DFT results

[hybrid DFT (HSE06)] ClF₂Rb [P4/mmm]: theoretical least direct gap = 4.60 eV
[hybrid DFT (HSE06)] chalcopyrite AgAlS₂ [I4̄2d]: theoretical least direct gap = 3.19 eV; vs measured: band gap = 3.13 eV (chalcopyrite)
[DFT (r2SCAN)] Ge₂O₆Ti [Pbcn]: theoretical least direct gap = 3.23 eV
[DFT (r2SCAN)] Cd₃K₅O₈Rb₅ [Cm]: theoretical least direct gap = 1.65 eV